Simulation summary

Cu3Ca2 in P-3m1, no. 164 | DFT (PBEsol) | formation energy -0.06 eV/atom
Cu3Ag2Co3 in Cm, no. 8, neutral Co vacancy (next to 2 Ag, 4 Co and 6 Cu), 24-atom cell | DFT (PBEsol) | mean outward shift of the defect site's first shell of neighbours -0.035 Å | largest shift of a host atom 0.113 Å
Be2SrK2F8 in R-3m, no. 166, Al-on-Be substitution, 1 in 8 | MACE-MPA-0 (machine-learned potential) | substitution energy 0.98 eV
Sn3Ge5Si6 in P1, no. 1 | DFT (PBEsol) | density of states within about 0.4 eV of the Fermi level 0.128 states/eV per atom
Ni2CoSb in P4/mmm, no. 123, neutral C interstitial, 32-atom cell, from the pure elements | r2SCAN+rVV10 | formation energy 0.43 eV
Hf2CSb in P63/mmc, no. 194 | r2SCAN meta-GGA | lattice constant a 3.424 Å | lattice constant c 13.67 Å | density 11.75 g/cm³ | mean distance to the nearest neighbour 2.475 Å | shortest distance between two atoms 2.309 Å
Ba5Sb4 in P21/c, Ra substituting for Ba (site 1 of 3), 1 in 20 | r2SCAN meta-GGA (remark: doubtful: it includes the strain energy of another functional's geometry) | substitution energy 0.31 eV
Co2PdNi6 in C2/m, (001) surface, 7.1 Å film | r2SCAN+SOC | work function 4.37 eV
Ru5PdGa6 in Immm, (001) surface, 6.4 Å film | DFT (PBEsol) | computed band gap 0.00 eV
TaAu2Cu, (110) film, about 8 Å thick, with Li for the outermost Au | DFT (PBEsol) | mean distance to the nearest neighbour 2.574 Å | height between the outermost atoms 6.042 Å | distance from a replaced site to the nearest atom of the rest of the film 2.585 Å
Ga2InP2Sb in Imm2, no. 44 | HSEsol | mean electron effective mass 0.08 m_e
Bi2Ca3Sr2O2 in P-4m2, no. 115 | SevenNet-0 (machine-learned potential) | bulk modulus 44 GPa
Pt2CaB2C in I4/mmm, no. 139 | r2SCAN+SOC | density of states within about 0.4 eV of the Fermi level 0.160 states/eV per atom
Sn2Ni2ScLa in C2/m, no. 12 | DFT (PBEsol) | density of states within about 0.4 eV of the Fermi level 0.607 states/eV per atom
CaPtH4, (001) film, about 10 Å thick (on the ordered crystal's own axes), with Br for the outermost H | DFT-LDA | work function 3.74 eV
CoSn8 in P31m, neutral Sn interstitial, 27-atom cell | HSE06 hybrid DFT | density of states within about 0.4 eV of the Fermi level 0.372 states/eV per atom
TaSi2 in P3212, no. 153, Ga-on-Si substitution, 1 in 18 | r2SCAN meta-GGA | density of states within about 0.4 eV of the Fermi level 0.275 states/eV per atom
SnCs2Br2Cl2I2 in Fmmm, no. 69 | HSE06 hybrid DFT | mean electron effective mass 0.45 m_e
HgTl in Pm-3m, (110) surface, 5.3 Å film | HSE03+SOC | density of states within about 0.2 eV of the Fermi level 0.575 states/eV per atom
C54 TiGe2 (001) surface, 8.7 Å film | r2SCAN+rVV10 | work function 4.14 eV
CuZrGe2 in P4/nmm, no. 129 | r2SCAN meta-GGA | density of states within about 0.4 eV of the Fermi level 0.363 states/eV per atom
AlLa2Si in Pmc21, no. 26, Ge-on-Si substitution, 1 in 8 | HSE06 hybrid DFT | substitution energy -0.31 eV
Cu2Ni2Ru (11-20) surface in R-3m, no. 166, 5.1 Å film | HSE06 hybrid DFT | work function 4.29 eV
HfSc2Mg (10-10) surface in R-3m, no. 166, 3.7 Å film | HSE06 hybrid DFT | computed band gap 0.00 eV